(001)-oriented polar orthorhombic HfO$_2$ (space group Pca2_1) between short-circuited (110)-oriented molybdenum electrodes, 8 cation planes thick, bcc Mo strained to fit the film, abrupt single-domain model, polarization counted from cubic fluorite, with 1/2 O removed and 1/2 N added for each outermost cation at its top interface, polarized toward the top interface, at the interface that the polarization points toward / r²SCAN+rVV10 (remark: not checked against measurements; the film reconstructed here) / areal density of contacts from the film's N to the electrode's Mo 11.5 per nm² / shortest length of contacts from the film's N to the electrode's Mo 2.07 Å / mean length of contacts from the film's N to the electrode's Mo 2.17 Å / areal density of contacts from the film's O to the electrode's Mo 6.4 per nm² / shortest length of contacts from the film's O to the electrode's Mo 2.17 Å / mean length of contacts from the film's O to the electrode's Mo 2.27 Å